At the DFT (r2SCAN) level, Fe1 Mn1 N4 Si2 (space group Pc) shows a largest atomic moment of 3.85 μB, a magnetisation of 0.14 T and a lead of parallel spins over the best other order of -236 meV per magnetic atom.
According to DFT (r2SCAN), Ge8 Ir8 K3 Na1 Zn4 (space group P4mm) has a shear modulus of 30 GPa and a Young's modulus of 70 GPa.
At the r2SCAN+rVV10 level, Al1 Ga1 Ge2 Se1 Te1 (space group R3m) shows a bulk modulus of 35 GPa.
At the DFT (r2SCAN) level, Bi1 O4 Y1 (space group I41/a) shows an energy above competing phases of 8 meV/atom.
At the DFT (r2SCAN) level, Ge3 Hf1 O8 (space group P2/c) shows a calculated band gap of 3.58 eV.
According to r2SCANh, Ag2 O11 Ta4 (space group R-3c) has a net magnetic moment of 0.00 μB per atom.
At the DFT (r2SCAN) level, Fe1 Ga5 Gd1 O36 Y17 (space group Cm) shows a calculated band gap of 2.67 eV.
At the r2SCAN+rVV10 level, In1 Mo3 S2 Se1 (space group Pm) shows a volume of 20.7 Å³ per atom.
According to DFT (r2SCAN), Bi1 Hg1 Pd4 Zn2 (space group I4/mmm) has a net magnetic moment of 0.00 μB per atom.
At the DFT (r2SCAN) level, B2 Ba1 N2 Pd2 Sr1(0 0 1) (space group P4/nmm) shows a work function of 1.74 eV.
According to DFT (r2SCAN), Ti3SnC2 MAX phase(10-12) has a surface energy of 1.98 J/m².
According to DFT (r2SCAN), As2 Li1 Na1 Zn2 (space group I-42d) has a density of 4.57 g/cm³, an energy above competing phases of 85 meV/atom and a cohesive energy of 2.39 eV/atom.
According to r2SCAN+rVV10, NaLuO2 (space group R-3m) has a formation energy of -3.11 eV per atom.
According to DFT (r2SCAN), Zn5Te4Se (space group P21) has a formation energy of -0.61 eV per atom.
According to DFT (r2SCAN), Al3 Ru8 Sn2 Ta3 (space group Pm-3m) has a density of 11.61 g/cm³, an energy above competing phases of 24 meV/atom, a cohesive energy of 6.35 eV/atom and a states at Fermi level of 0.02 per eV per atom.
According to LDA against the same structure relaxed again, pyrochlore Sc2Si2O7 (compare: structure) has an energy in LDA above the lower structure in its try's report of -16 meV per atom.
At the DFT (r2SCAN) level, Al2SiB2 (space group P63mc) shows a calculated least direct gap of 1.98 eV.
According to hybrid DFT (HSE06), BaGeSiO5 (space group P212121) (carriers: electrons) has an electron mass in HSE06, in the lightest direction of 0.51 mₑ, an electron mass in HSE06, in the heaviest direction of 0.53 mₑ, an assured density-of-states mass of the electrons in HSE06 of 0.51 mₑ, a complexity factor of the electrons in HSE06 of 1, an assured complexity factor of the electrons in HSE06 of 1 and a least vertical distance from the electrons' band to the next, near its edge, in HSE06 of 0.60 eV.
At the DFT (r2SCAN) level, Nb5Re3 (space group Im-3m) shows a bulk modulus of 253 GPa.
According to HSE06 with spin-orbit coupling where it matters, over all directions, Sr3(BO3)As (space group P63/mmc) has a mean electron effective mass of 0.28 electron masses.
According to DFT (r2SCAN), C9 Cs1 Nb18 O6 (space group P-31m) has a bulk modulus of 116 GPa.
At the DFT (r2SCAN) level, As1 Au1 Ca1 (space group P63/mmc) shows a net magnetic moment of 0.00 μB per atom.
According to DFT (r2SCAN), Bi3 Ca2 F20 K3 Sr2 (space group Amm2) has a density of 4.89 g/cm³ and a cohesive energy of 4.50 eV/atom.
At the a calculation of Ce³⁺'s light (r2SCAN+U ΔSCF and a learned potential's force constants) level, Ba1 F2 S1 Sr1 (space group P3m1) shows a width of each of Ce³⁺'s two emission bands at 300 K of 244 meV.